DFT results

* CH4LaNaO7P2 [P21/c]: r²SCAN+rVV10 La 5d electron count per atom (filled states) 1.1, band center ε_5d − E_VBM of occupied La states -3.13 eV, La 4f electron count per atom (filled states) 0.2, band center ε_4f − E_VBM of occupied La states -2.02 eV, H 1s electron count per atom (filled states) 0.5, band center ε_1s − E_VBM of occupied H states -5.43 eV
* K4Np3PuSe8 [R-3m]: r²SCAN+rVV10 Pu 5f electron count per atom (filled states) 5.3, band center ε_5f − E_VBM of occupied Pu states -1.04 eV, Se 4p electron count per atom (filled states) 4.7, band center ε_4p − E_VBM of occupied Se states -2.90 eV